* Sr5Cr2O7 (space group Immm): r2SCAN meta-GGA shear modulus of elasticity 67 GPa, E 165 GPa
* MgHf2TaN4 (space group #123): r2SCAN meta-GGA shear modulus of elasticity 190 GPa, E 464 GPa
* Sc2BO2 (space group #166): r2SCAN meta-GGA shear modulus of elasticity 87 GPa, E 220 GPa
* GdMgAlO4 (space group #62): r2SCAN meta-GGA shear modulus of elasticity 99 GPa, E 253 GPa
* MgHg2Cd2Te5 (space group #119): r²SCAN+rVV10 shear modulus of elasticity 13 GPa, E 36 GPa
* Y2AlN3 (space group C2/c): r2SCAN meta-GGA shear modulus of elasticity 81 GPa, E 207 GPa
* Nb5GaGe3 (space group #193): r2SCAN meta-GGA shear modulus of elasticity 97 GPa, E 247 GPa
* Ni2TiSn (space group P4/mmm): r2SCAN meta-GGA shear modulus of elasticity 44 GPa, E 120 GPa
* Hf4Pt4InSb3 (space group #215): r2SCAN meta-GGA shear modulus of elasticity 45 GPa, E 122 GPa
* NaBiS2 (space group Fd-3m): r²SCAN+rVV10 shear modulus of elasticity 30 GPa, E 75 GPa
* Ti2TaC2Sb2 (space group #166): r2SCAN meta-GGA shear modulus of elasticity 25 GPa, E 65 GPa
* L21 Fe2TaGa: r²SCAN+rVV10 shear modulus of elasticity 152 GPa, E 380 GPa
* ZrIrAu (space group #63): r2SCAN meta-GGA shear modulus of elasticity 38 GPa, E 106 GPa
* Rh2SnTe (space group #11): r²SCAN+rVV10 shear modulus of elasticity 58 GPa, E 153 GPa
* normal spinel magnesium aluminum oxide: r2SCAN meta-GGA shear modulus of elasticity 108 GPa, E 275 GPa; vs experimental value: shear modulus 108 GPa, Young's modulus 260 GPa (spinel, 298 K)
* Zr3V2Si3C (space group P63/mcm): r2SCAN meta-GGA shear modulus of elasticity 123 GPa, E 291 GPa